Calculated properties

At the DFT (PBEsol) level, AlSc2N3 [No. 12] shows a polycrystalline shear modulus in the Voigt-Reuss-Hill approximation of 163.3 GPa, an aggregate Young's modulus Y (VRH) of 392.4 GPa, a Voigt-Reuss-Hill Poisson ratio ν_VRH of 0.201, a polycrystalline longitudinal sound velocity of 10.10 km s⁻¹ and a polycrystalline transverse sound velocity of 6.176 km s⁻¹.
According to DFT (PBEsol), AlRh3 [No. 221] (on the lattice of Rh3Ga) has an average distance from each atom to its closest neighbor of 2.680 Å and an average Al-site bond length (12 nearest neighbors) of 2.680 Å.
According to B3PW91, Ge2STe [No. 8] has a theoretical minimum direct energy gap of 1.322 eV.
According to WC, SnPd2Lu [No. 225] (+1.5% shear strain between [001] and [110]) has a density of electronic states g(E) within roughly 0.2 eV on either side of the Fermi level of 0.442 states/eV per atom and an average band velocity magnitude at EF of 5.725 10⁵ m/s.